monoclinic CaLaAl3O7 (P2_1)
functional: DFT-r2SCAN
shear elastic modulus: 55.9 GPa
elastic modulus: 145 GPa
Poisson's coefficient ν: 0.30
density ρ: 3.93 g/cm^3
K: 119 GPa
universal anisotropy index A^U: 0.36